Pt(001) on SrO-ended SrTiO3(001) (cubic perovskite structure) was studied in r2SCAN+rVV10 (remark: this method failed a lab check: a work of adhesion's change between two substrates), where its work of separation equals 1.34 J/m², its work of adhesion (at most twice the metal's surface energy) equals 1.34 J/m² and its contact angle equals 118 degrees.

Within r2SCAN+rVV10, Im-3m Fe(100) on Amm2 BaTiO3(100) (remark: this method failed a lab check: work of separation) is found to have a work of separation of 2.90 J/m².

the hexagonal GaS(0001)/rhombohedral SmSI(0001) interface was studied in r2SCAN+rVV10, where its work of separation equals 0.18 J/m², its shortest distance across equals 3.68 Å and its interface dipole equals 0.05 eV.

Within r2SCAN+rVV10, the Li(110)/W-terminated WC(0001) (tungsten carbide type) interface is found to have a work of separation of 2.18 J/m², a work of adhesion (at most twice the metal's surface energy) of 1.10 J/m², a contact angle of 0 degrees and a spacing of 2.45 Å.

Within r2SCAN+rVV10, the orthorhombic PtGe(011)/anosovite-type Ta3N5(001) interface (remark: this method failed a lab check: work of separation) is found to have a work of separation of 1.56 J/m².

Within r2SCAN+rVV10, the cubic SnTe(100)/tetragonal AlInAs2(100) [zincblende (110)] interface is found to have a work of separation of 0.54 J/m², a shortest distance across of 2.64 Å and an interface dipole of -0.49 eV.

the hexagonal WS2(0001)/orthorhombic GeS(100) interface was studied in r2SCAN+rVV10, where its work of separation equals 0.39 J/m², its shortest distance across equals 3.31 Å and its interface dipole equals 0.04 eV.

Fm-3m Co(100) on P42/mnm MgF2(100) was studied in r2SCAN+rVV10 (remark: this method failed a lab check: work of separation), where its work of separation equals 0.54 J/m².